Calculated properties

At the r2SCAN level, a Ga atom (bonded to 4 O; to 5 O without the defect; 2.49 Å from the defect) at an O vacancy (charge +2; the missing O was bonded to 3 Ga; nearest metals Ga at 1.6 Å, Ga at 2.5 Å, Ga at 2.7 Å, Ga at 3.2 Å and Ga at 3.3 Å) in amorphous Ga2O3 (remark: such values missed their lab check; a learned potential made the glass) shows a C_Q(⁷¹Ga) of -17.8 MHz and an EFG asymmetry parameter η of 0.42.

According to RPBE on r2SCAN geometries, yttrium impurity atoms dissolved in RuSi [Pm$\bar{3}$m] (rich limits set by the pure elements or spontaneous vacancies, ignoring other compounds) (remark: the same calculation in r2SCAN missed its lab check; may not be converged with the cell's size; this route is in doubt) has an equilibrium activation energy for diffusion by the Ru vacancy mechanism, relative to its most stable site (Ru-rich limit) of 5.72 eV and an equilibrium activation energy Q for diffusion via Ru vacancies in the Si-rich limit, measured from its lowest-energy site of 4.31 eV.

According to RPBE, F diffusion along the Σ13 (431)[$\bar{1}$11] symmetric tilt grain boundary in bcc Mo (remark: the same calculation in r2SCAN missed its lab check) has a ΔE$_{sub}$ of F relative to the most stable F state there of 0.40 eV and an E(F_i) − E(most stable F state there) of 0.00 eV.

At the harmonic transition-state theory on RPBE//rev-vdW-DF2 level, SiCl$_3$* → SiCl$_2$* + Cl* on Si-terminated HfSi(210) (b < c < a) shows a log10 of the rate constant of the forward reaction in s⁻¹ at 200 °C of 12.1, a log10 of the rate constant of the forward reaction in s⁻¹ at 300 °C of 12.3, a log10 of the rate constant of the forward reaction in s⁻¹ at 400 °C of 12.3 and a log10(k$_{rev}$/s⁻¹) at 300 °C, per site at unit coverages of 9.4.

At the HSE06 + one-dimensional multiphonon theory level, the (In$_{\mathrm{Hf}}$ + H$_{\mathrm{i}}$) complex in monoclinic HfO$_2$ (net spin 1 μB at charge +1 and 0 μB at charge 0) (remark: the host also self-traps holes; from an extrapolated curve; such values missed their lab check badly, and real capture can be far faster) shows a σ$_p$ (direct multiphonon, 300 K, q = 0) of 3.4e-16 cm², a σ$_p$ (direct multiphonon, 150 K, q = 0) of 5.2e-17 cm², a σ$_p$ (direct multiphonon, 450 K, q = 0) of 8.5e-16 cm², a hole capture coefficient C$_p$ at 300 K by direct multiphonon capture, initial charge state 0 of 2.2e-09 cm³/s and an apparent activation energy E$_σ$ for hole capture at charge 0, from the cross-section near 300 K of 0.07 eV.

According to PBEsol, Sc-doped polar orthorhombic Hf$_{0.75}$Zr$_{0.25}$O$_2$ (Pca2₁) with Sc on 12.5% of cation sites and charge-compensating vacancies on 3.12% of O sites (stress-free, one quasi-random Hf21Zr7Sc4O62 cell) (remark: not checked against measurements) has an orientationally averaged ε$_∞$ of 5.14.

At the HSE06 on r2SCAN geometries level, a Ga atom (bonded to 5 O; to 4 O without the defect; 2.52 Å from the defect) at interstitial H (charge -1; as a hydroxyl; nearest metals Ga at 2.3 Å, Ga at 2.5 Å, Ga at 2.5 Å, Ga at 2.6 Å and Ga at 2.7 Å) in non-crystalline In–Ga–Zn oxide with [In]:[Ga]:[Zn] = 1:4:1 (remark: such values missed their lab check; a learned potential made the glass; it may ionize in a larger cell; metals trap two of the electrons, and in HSE06 such forms are almost never as stable as charge +1) shows a C_Q(⁷¹Ga) of 17.9 MHz.

At the r2SCAN on r2SCAN+rVV10 geometries level, a surface O atom (bonded to 2 Zr, and to Ta of the adsorbate; 0.1 Å above the adsorbate-free surface's top heavy atom) beside intact adsorbed TaCl5 on ZrO$_2$($\bar{1}$11) (monoclinic, clean surface) (coverage 0.75 per nm²) shows a net Bader charge of the oxygen atom in the ground state of -1.20 e and a Bader charge on O in the core-hole state, including the charge of the hole of -0.77 e.

According to HSE06, an O vacancy with added NH near the interface of amorphous HfO2 on amorphous InGa3Zn2O8 (0.7 Å into the amorphous InGa3Zn2O8 from interface 1) (remark: one site in one model; a nearby site is lower; a lower state of another sort isn't counted; a lower structure may be missing; the passivant doesn't stay bonded at the defect; the defect moves or rebonds away from this site; includes a wider rearrangement of the stack; not checked against measurements) has a NH binding energy referenced to the free radical (E$_F$ at the valence band edge E$_V$ of amorphous InGa$_3$Zn$_2$O$_8$, positive if favorable) of 11.93 eV and an E$_b$(NH) (free-radical reference, E$_F$ at mid-gap of a-InGa$_3$Zn$_2$O$_8$, positive if bound) of 6.21 eV.

At the r2SCAN ΔSCF on HSE06 geometries level, a Si atom (bonded to 3 O at 1.66 to 1.69 Å and 1 Zr at 3.09 Å; 1.4 Å from the defect's centre; 0.2 Å into the amorphous SiO2 from the SiO2/Hf0.5Zr0.5O2 interface nearest the channel's lower face) at an O vacancy (charge 0; 0.9 Å into the amorphous Hf0.5Zr0.5O2 from the SiO2/Hf0.5Zr0.5O2 interface nearest the channel's lower face) in a stack of Hf$_{0.5}$Zr$_{0.5}$O$_2$ on SiO$_2$/Si(001) (remark: atoms' shifts narrowly missed their lab check; one small model of the interface; a final state kept from drawing electrons into an empty level; the frozen core made Si's shifts 12% too large in test molecules) shows a Si 2p BE shift vs. the same atom without the defect of -1.59 eV.

At the HSE06 level, the (Sn$_{\mathrm{Ga}}$ + Vac$_{\mathrm{As}}$) complex in GaAs (in its lowest form at each charge) shows a relaxation volume of the defect with charge 0 of -7.6 Å^3, a lower bound over defect orientations of the formation energy change per unit tensile biaxial strain in the (001) plane, defect charge 0 of -19 meV/%, a max. slope of formation energy vs. (001) biaxial tensile strain across orientational variants of the defect, charge 0 of 155 meV/%, a strain derivative of the defect formation energy for uniaxial stress along [110] (tensile strain positive), charge state 0, minimum over defect orientations of -24 meV/% and a highest slope of formation energy vs. tensile strain among defect orientations, uniaxial stress along [110], charge 0 of 127 meV/%.

According to r2SCAN on r2SCAN+rVV10 geometries, the reaction B-C + CH3OH → B-OCH3 + H-C of one molecule with one B-C bond in amorphous SiBCN with 8% H (modelled as Si28B24N54C8H10) (lowest found in a search over such bonds) (remark: the same calculation in r2SCAN+rVV10 missed its lab check on reaction energies; the glass is a bond-switching model; this glass's gap and easiest reactions may be those of defects; the attacked bond doesn't fully break) has a ΔE$_r$ with respect to the isolated gas molecule and the empty glass host (exothermic if < 0) of -1.82 eV.